First-principles data

* BiPaO4 (I41/amd): r²SCAN density 10.21 g cm⁻³, decomposition energy (negative if stable) 17 meV/atom, atomisation energy per atom 6.17 eV atom⁻¹